With HSE06-D3(BJ)//r2SCAN+rVV10, we obtain for the reaction GeH4(g) + H* → GeH3* + H2(g) (exchange with a surface group; the molecule's Ge atom gives one of its own H atoms to the leaving group, and takes the surface's) at a surface Si atom on H-covered Si(111) (1.15 nm² cell) (remark: not checked against measurements) an adsorption energy before reaction (negative if bound) of -0.22 eV, a ΔE$_{rxn}$ from the separated reactants to the separated products of -0.44 eV, an E$_{rxn}$ with the gaseous product still adsorbed, relative to the separated reactants of -0.48 eV and a desorption energy of the gaseous product of 0.05 eV.
With rev-vdW-DF2//r2SCAN+rVV10, we obtain for the etch step (*O)2SiF2 + HF(g) → (*O)SiF3 + *OH (HF breaking the Si-O back bond, with a neighbouring group of the surface as the proton's relay; once the site has reacted with 1 HF) on amorphous SiO$_2$ slab with an areal density of 4.1 OH per nm² (initial bond lengths at one Si site: Si–F 1.57 and 1.58 Å, Si–O 1.59 and 1.61 Å, cell area 1.45 nm²) (remark: not checked against measurements; one patch of a glass that a learned potential made; one site of one small amorphous model; the surface is metastable, as it has a lower form) an adsorption energy before reaction (negative if bound) of -0.61 eV, a reaction energy from the separated reactants to the product of -0.36 eV and a lowest reaction energy found among the sites, separated reactants to product of -0.62 eV.